When HfCl₄/Ge(111):H, with each top-layer Ge bonded to a single H (coverage 0.80 per nm², intact) is calculated with RPBE-D3//r2SCAN+rVV10 (remark: not checked against measurements), the adsorption energy (negative if bound) is -0.44 eV.
We ran rev-vdW-DF2//r2SCAN+rVV10 on AlMe3 adsorbed on bare bixbyite In2O3(111) (coverage 0.56 per nm², intact) (remark: not checked against measurements; counts from the monomer, though the vapour can be largely dimers; at best metastable, as a reacted form is lower in r2SCAN+rVV10) and found that its adsorption energy (negative if bound) is -2.03 eV.
We ran rev-vdW-DF2 on Mo(NtBu)2(NMe2)2 adsorbed on bare Ru(0001) (coverage 0.63 per nm², intact) (remark: the same calculation in r2SCAN+rVV10 missed its lab check; partly dissociated, with a bond stretched by over 18%) and found that its adsorption energy (negative if bound) is -3.71 eV.
We ran r2SCAN+rVV10 on CO on the clean rutile TiO₂(110) surface (coverage 0.87 per nm², intact) (remark: depends on the slab's thickness) and found that its adsorption energy (negative if bound) is -0.57 eV.
We ran optB88-vdW//rev-vdW-DF2 on MoOF₃/Mo(321) (remark: the same calculation in rev-vdW-DF2 missed its lab check) and found that its adsorption energy (negative if bound) is -5.31 eV and its formation energy (against Mo(s), HF(g), H2O(g) and H2(g)) is -5.61 eV.
We ran rev-vdW-DF2//r2SCAN+rVV10 on GaI3 adsorbed on α-cristobalite SiO2(101) with 4.9 single silanols per nm² (coverage 0.61 per nm², intact) (remark: the same calculation in r2SCAN+rVV10 missed its lab check; counts from the monomer, though the vapour can be largely dimers) and found that its adsorption energy (negative if bound) is -0.95 eV.
We ran r2SCAN+rVV10 on EtI adsorbed on amorphous HfO2 with 6.7 OH per nm² (coverage 0.84 per nm², intact) (remark: not checked against measurements; one small patch, and a learned potential made the glass) and found that its adsorption energy (negative if bound) is -0.84 eV.
We ran rev-vdW-DF2//r2SCAN+rVV10 on atomic O adsorbed on bare β-Si3N4(10-10) (coverage 0.76 per nm²) (remark: not checked against measurements; a bond of the surface opens) and found that its adsorption energy (negative if bound) is -6.93 eV and its adsorption energy (against half a free O2 molecule) is -3.85 eV.